Computed values

At the optB88-vdW//r2SCAN+rVV10 level, the reaction MoCl5 → MoCl4* + Cl* on bare cubic TaN(100), distorted (1.54 nm² cell) (remark: r2SCAN+rVV10 missed its lab check on barriers; from a constrained structure, not a true saddle; includes a rearrangement of the surface; its electronic state is in doubt; the ideal slab's distortion is peculiar to this cell) shows an activation barrier (from the adsorbed state) of 0.74 eV. At the r2SCAN+rVV10 level, the reaction Ru(EtCp)(NC4H4) → Ru(EtCp)* + NC4H4* (Ru(EtCp)(NC4H4) = (ethylcyclopentadienyl)(pyrrolyl)ruthenium) on bare Pt(111) (1.07 nm² cell) (remark: this method missed its lab check on barriers; a lower, reacted state exists; its electronic state is in doubt) shows an activation barrier (from the adsorbed state) of 0.66 eV. According to r2SCAN+rVV10, the reaction Ru(EtCp)* + H2 → RuH(EtCp)* + H* (with that H on an atom that held the fragment) on AlN(0001), with NH2 on three in four of the top Al atoms and NH3 on the rest, carrying the product of N-H* + Ru(EtCp)(NC4H4) → N-Ru(EtCp)* + pyrrole (simulation cell cross-section 1.00 nm²) (remark: not checked against measurements; the polar slab has an unscreened field; the precursor's own reaction is doubtful) has an activation barrier (from the adsorbed state) of 0.86 eV, a transition-state energy (relative to the separated reactants) of 0.78 eV and a reaction energy (from the separated reactants to the adsorbed products) of -0.18 eV. According to optB88-vdW//r2SCAN+rVV10, the reaction Ru(PhEt)(Et-chd) → C16H21Ru* + H* (by C-H scission; Ru(PhEt)(Et-chd) = (1-ethyl-1,4-cyclohexadiene)(ethylbenzene)ruthenium) on OH-terminated a-MoO<sub>3</sub> (4.1 OH/nm²) as a model for molybdenum native oxide (simulation cell cross-section 1.46 nm²) (remark: r2SCAN+rVV10 missed its lab check on barriers; a lower path may exist; from a constrained structure, not a true saddle; its electronic state is in doubt; one patch of a glass that a learned potential made) has an activation barrier (from the adsorbed state) of 1.61 eV and a transition-state energy (relative to the separated reactants) of -0.77 eV. At the r2SCAN+rVV10 level, the reaction MoO2Br2 → MoO2Br* + Br* on bare W(110) surface (simulation cell cross-section 1.13 nm²) (remark: this method missed its lab check on barriers; a higher saddle may lie on the way; a lower, reacted state exists; the saddle may be that of another motion) shows an activation barrier (from the adsorbed state) of 0.07 eV. According to optB88-vdW//r2SCAN+rVV10, the reaction MoCl5 → MoCl4* + Cl* at a full inhibitor layer of (dimethylamino)dimethyl(octyl)silane (bound by SiMe2(nOct)(NMe2) → SiC12H28N* + ½ H2; 2.6 per nm²) on bare Mo(110) (1.54 nm² cell) (remark: not checked against measurements; from a constrained structure, not a true saddle; the adsorbed precursor is ionized, so this holds only at about one per cell) has an activation barrier (from the adsorbed state) of 1.63 eV. At the rev-vdW-DF2//r2SCAN+rVV10 level, the reaction Si-H* + Hf(MeCp)2Me(OMe) → Si-Hf(MeCp)2(OMe)* + CH4 (Hf(MeCp)2Me(OMe) = methoxo(methyl)bis(methylcyclopentadienyl)hafnium) on α-cristobalite SiO<sub>2</sub>(101) (Si-H coverage 4.9 nm⁻²) (simulation cell cross-section 1.63 nm²) (remark: r2SCAN+rVV10 missed its lab check on barriers) shows an activation barrier (from the adsorbed state) of 1.72 eV and a transition-state energy (relative to the separated reactants) of 1.16 eV. At the optB88-vdW//r2SCAN+rVV10 level, the reaction MoF4(μ-O)* + H2 → MoHF3(μ-O)* + HF on Si(100)-(2×1), with one H on each dimer atom, carrying the product of MoOF4 → MoOF4* (with new covalent bonds, with further changes of bonds) (simulation cell cross-section 1.18 nm²) (remark: not checked against measurements; a higher saddle may lie on the way; other bonds change too; the precursor's own reaction is doubtful; the saddle may be that of another motion) shows an activation barrier (from the adsorbed state) of 0.84 eV, a transition-state energy (relative to the separated reactants) of 0.77 eV and a largest barrier from a minimum on the path itself of 1.33 eV. At the HSE06-D3(BJ)//r2SCAN+rVV10 level, the reaction N-H* + Ir(acac)3 → N-Ir(acac)2* + Hacac (Ir(acac)3 = tris(acetylacetonato)iridium) on amorphous Si<sub>3</sub>N<sub>4</sub> film surface with NH<sub>2</sub> and NH site densities of 4.3 and 4.3 nm⁻², respectively (simulation cell cross-section 2.33 nm²) (remark: r2SCAN+rVV10 missed its lab check on barriers; its edge-sharing tetrahedra may be unusually reactive; one patch of a glass that a learned potential made; the slab has a lower form) shows an activation barrier (from the adsorbed state) of 1.84 eV and a transition-state energy (relative to the separated reactants) of 0.60 eV. According to optB88-vdW//r2SCAN+rVV10, the reaction O-H* + HfCp(NMe2)3 → O-Hf(C5H5)(NMe2)2* + HNMe2 (HfCp(NMe2)3 = (cyclopentadienyl)tris(dimethylamido)hafnium) on hydroxylated m-HfO<sub>2</sub>(-111) (2.3 terminal OH/nm², 2.3 bridging OH/nm²) (simulation cell cross-section 1.31 nm²) (remark: r2SCAN+rVV10 missed its lab check on barriers; a lower path may exist) has an activation barrier (from the adsorbed state) of 0.16 eV and a transition-state energy (relative to the separated reactants) of -1.24 eV. At the RPBE//r2SCAN+rVV10 level, the reaction Ru(cymene)(chd) → Ru(cymene)* + chd* (Ru(cymene)(chd) = (1,3-cyclohexadiene)(p-cymene)ruthenium) on bare Co(0001) surface (simulation cell cross-section 1.47 nm²) (remark: r2SCAN+rVV10 missed its lab check on barriers; a lower, reacted state exists) shows an activation barrier (from the adsorbed state) of 1.06 eV. At the r2SCAN+rVV10 level, the reaction Ru(EtCp)(NC4H4) → C11H12NRu* + H* (by C-H scission, on the surface's metal atoms; Ru(EtCp)(NC4H4) = (ethylcyclopentadienyl)(pyrrolyl)ruthenium) at a full inhibitor layer of aniline (bound by aniline → C6H6N* + ½ H2; 4.5 per nm²) on bare (100) face of TiN (simulation cell cross-section 1.78 nm²) (remark: not checked against measurements; from a constrained structure, not a true saddle; its electronic state is in doubt; the inhibitors move aside, over an unknown barrier) shows an activation barrier (from the adsorbed state) of 4.77 eV.